DFT results

* cubic SrTiO3 (Pm-3m) doped with La on 3.7% of the Sr sites (6.2×10²⁰ cm⁻³), neutral dopants in a periodic supercell, undoped r2SCAN lattice parameters, without SOC: DFT (r2SCAN) (remark: not checked against measurements; forms that distort the whole host were lower) shift of the valence band maximum on doping, referenced to the host atomic cores -0.035 eV, retained spectral weight at the valence band maximum (VBM) 100 %, projection of the VBM state onto La 0.1 %, CBM energy of the doped crystal relative to the pristine CBM, after alignment at the host cores 0.036 eV, Bloch spectral weight of the CB edge 100 %, lanthanum character of the conduction band edge 0.1 %
* crystalline InGaZnO4 (R3m) at a substitutional Y doping level of 1.4×10²¹/cm³ (Ga-site fraction 11.1%), crystalline, Ga and Zn in distinct layers, ordered neutral dopants, lattice constants fixed at pristine r2SCAN values, SOC neglected: TASK on r2SCAN geometries (remark: not checked against measurements) shift of the valence band maximum on doping, referenced to the host atomic cores 0.018 eV, retained spectral weight at the valence band maximum (VBM) 97 %, projection of the VBM state onto Y 0.3 %, CBM energy of the doped crystal relative to the pristine CBM, after alignment at the host cores 0.138 eV, Bloch spectral weight of the CB edge 94 %, yttrium character of the conduction band edge 1.1 %
* bulk GaP (F-43m) in which C substitutes for 6.25% of the P (N_C = 1.5×10²¹ cm⁻³), neutral dopants in a periodic supercell, undoped r2SCAN lattice parameters, without SOC: TASK on r2SCAN geometries (remark: not checked against measurements) shift of the valence band maximum on doping, referenced to the host atomic cores 0.083 eV, retained spectral weight at the valence band maximum (VBM) 98 %, projection of the VBM state onto C 4.4 %, CBM energy of the doped crystal relative to the pristine CBM, after alignment at the host cores 0.091 eV, Bloch spectral weight of the CB edge 97 %, carbon character of the conduction band edge 0.9 %
* ZnTe (F-43m) with I on 6.25% of the Te sites (1.1×10²¹ cm⁻³), periodic array of neutral dopants, at the undoped r2SCAN+rVV10 lattice, no spin-orbit coupling: LAK on r2SCAN geometries (remark: not checked against measurements) shift of the valence band maximum on doping, referenced to the host atomic cores -0.110 eV, retained spectral weight at the valence band maximum (VBM) 96 %, projection of the VBM state onto I 2.0 %, CBM energy of the doped crystal relative to the pristine CBM, after alignment at the host cores -0.115 eV, Bloch spectral weight of the CB edge 99 %, iodine character of the conduction band edge 2.8 %
* cubic BN (F-43m) with Se on 6.25% of the N sites (5.3×10²¹ cm⁻³), periodic array of neutral dopants, at the undoped r2SCAN lattice, no spin-orbit coupling: HSE06 on r2SCAN geometries (remark: not checked against measurements) shift of the valence band maximum on doping, referenced to the host atomic cores 0.337 eV, retained spectral weight at the valence band maximum (VBM) 81 %, projection of the VBM state onto Se 16 %, CBM energy of the doped crystal relative to the pristine CBM, after alignment at the host cores -0.545 eV, Bloch spectral weight of the CB edge 97 %, selenium character of the conduction band edge 10 %
* 2H-WS2 (space group P63/mmc) with Se replacing 2.08% of the S atoms (7.7×10²⁰ cm⁻³), neutral dopants periodically arranged in the layered bulk, cell fixed to the undoped r2SCAN+rVV10 one, spin-orbit interaction omitted: TASK on r2SCAN+rVV10 geometries (remark: not checked against measurements) shift of the valence band maximum on doping, referenced to the host atomic cores -0.001 eV, retained spectral weight at the valence band maximum (VBM) 100 %, projection of the VBM state onto Se 0.5 %, CBM energy of the doped crystal relative to the pristine CBM, after alignment at the host cores -0.011 eV, Bloch spectral weight of the CB edge 99 %, selenium character of the conduction band edge 1.3 %
* AlN (hexagonal, P63mc) with 2.78% Se occupancy on the N site (1.3×10²¹ cm⁻³), q = 0 dopants in a periodic supercell, undoped-host r2SCAN lattice parameters, site symmetry Cs, scalar-relativistic: LAK on r2SCAN geometries (remark: not checked against measurements) shift of the valence band maximum on doping, referenced to the host atomic cores 0.032 eV, retained spectral weight at the valence band maximum (VBM) 89 %, projection of the VBM state onto Se 8.1 %, difference in valence band edge energy between spin channels (minority minus majority) 0.011 eV, CBM energy of the doped crystal relative to the pristine CBM, after alignment at the host cores -0.011 eV, Bloch spectral weight of the CB edge 74 %
* diamond-structure Si (Fd-3m) in which Be replaces 1.56% of the atoms (N_Be = 7.7×10²⁰ cm⁻³), neutral dopants in a periodic supercell, undoped r2SCAN lattice parameters, without SOC: TASK on r2SCAN geometries (remark: not checked against measurements) shift of the valence band maximum on doping, referenced to the host atomic cores 0.237 eV, retained spectral weight at the valence band maximum (VBM) 91 %, projection of the VBM state onto Be 4.8 %, CBM energy of the doped crystal relative to the pristine CBM, after alignment at the host cores 0.109 eV, Bloch spectral weight of the CB edge 99 %, beryllium character of the conduction band edge 0.5 %